Simulation summary

RPBE gives tetragonal TiCo (space group No. 123) a mean atomic volume of 13.7 Å³/atom.

Stillinger-Weber (force field) gives Hg3Zn3TeS2Se3 (space group P31m) a mean atomic volume of 25.2 Å³/atom.